DFT-LDA run on Sb2Se2Te (R3m, rhombohedral), neutral Sb vacancy (VSb) (next to 3 Se and 3 Te), pure-element reservoirs, 35-atom supercell (remark: doubtful: it includes the strain energy of another functional's geometry) finished: formation enthalpy = 2.26 eV
MACE-MPA-0 (machine-learned potential) run on Mg2AsBr (R3m, rhombohedral), neutral As vacancy (VAs), pure-element reservoirs, 28-atom supercell finished: formation enthalpy = 1.93 eV
r2SCAN+D3(BJ) run on calcium diazenide (CaN2) (I4/mmm, tetragonal), neutral N vacancy (VN), N-rich limit, 24-atom supercell (remark: doubtful: it includes the strain energy of another functional's geometry) finished: formation enthalpy = 0.40 eV
DFT (PBE) run on sulvanite copper niobium sulfide, neutral Nb-on-Cu antisite (NbCu), pure-element reservoirs, 32-atom supercell (remark: doubtful: it includes the strain energy of another functional's geometry) finished: formation enthalpy = 1.09 eV
BLYP run on GST124 (GeSb2Te4), neutral Te vacancy (VTe) (next to 6 Sb) in a sheet, pure-element reservoirs, 28-atom supercell (remark: doubtful: it includes the strain energy of another functional's geometry) finished: formation enthalpy = 0.90 eV
DFT (PBEsol) run on Ge7Si (Pmm2), neutral Si vacancy, under +3% of biaxial strain in the (100) plane ({110} on the underlying cubic axes), 32-atom cell, Si-rich finished: formation enthalpy = 2.74 eV
DFT (PBEsol) run on Cs2NaCl3 (P-3m1, trigonal), neutral Na vacancy (VNa), pure-element reservoirs, 24-atom supercell finished: formation enthalpy = 4.77 eV
PBE+D3(BJ) run on t-tellurium, neutral Te interstitial (Te_i), pure-element reservoirs, 27-atom supercell (remark: doubtful) finished: formation enthalpy = 2.19 eV
DFT (PBE) run on Cs2SbCl6 (I41/amd, tetragonal), neutral Cl vacancy (VCl) (site 3 of 4), pure-element reservoirs, 36-atom supercell (remark: doubtful: it includes the strain energy of another functional's geometry) finished: formation enthalpy = 0.83 eV
SevenNet-l3i5+D3(BJ) (machine-learned potential) run on BiSb3Se3Te3 (Cm, monoclinic), neutral Te vacancy (VTe) (site 3 of 3), pure-element reservoirs, 30-atom supercell finished: formation enthalpy = 1.23 eV
DFT (PBE) run on Li6AgZn (R-3m, rhombohedral), neutral Ag-on-Zn antisite (AgZn), pure-element reservoirs, 32-atom supercell (remark: doubtful: it includes the strain energy of another functional's geometry) finished: formation enthalpy = -0.19 eV
DFT (PBE) run on BaZnAsF (P4/nmm, tetragonal), neutral F vacancy (VF), pure-element reservoirs, 32-atom supercell (remark: doubtful) finished: formation enthalpy = 5.79 eV